Within r2SCAN with a full core hole, an O atom (neighbours In at 2.06 Å (which has 5 O), In at 2.06 Å (5 O), In at 2.10 Å (5 O); 3.3 Å from the defect) at an O vacancy (charge 0; the missing O was bonded to 2 In and 1 Ga; nearest metals Ga at 1.6 Å, In at 1.7 Å, In at 2.5 Å, In at 3.5 Å and In at 3.5 Å) in a-InGaZnO$_{4}$ (cooling rate 270 K/ps) (remark: such values missed their lab check; a learned potential made the glass) is found to have a change in oxygen K-edge X-ray absorption onset energy from that of the same atom without the defect of 0.00 eV and a ΔE$_{centroid}$ (O K-edge XAS, relative to the same atom without the defect) of 0.10 eV.

Within r2SCAN with half a core hole, a hydroxyl's O at interstitial H (charge +1) in amorphous multicomponent oxide with In, Ga and Zn cations in a mole ratio of 1:1:2 (remark: such values missed their lab check; a learned potential made the glass; some sites include a lasting rearrangement of the glass) is found to have a mean change in the oxygen K-edge X-ray absorption onset energy of the same atom on introducing the defect (3 sites coordinated to 1 Ga and 1 Zn) of 2.13 eV, a mean change in the oxygen K-edge X-ray absorption onset energy of the same atom on introducing the defect (4 sites coordinated to 2 In and 1 Zn) of 2.17 eV, a mean change in the oxygen K-edge X-ray absorption onset energy of the same atom on introducing the defect (3 sites coordinated to 1 In and 2 Zn) of 2.24 eV, a first-moment (centroid) shift ΔE of the O K-edge absorption versus the same atom in the defect-free host, mean for 16 sites of 1.38 eV, an O K-edge absorption centroid shift relative to the same atom without the defect, minimum over 16 sites of 0.86 eV and a maximum signed shift among 16 sites of the O K-edge NEXAFS centroid from that of the same atom in the defect-free cell of 1.77 eV.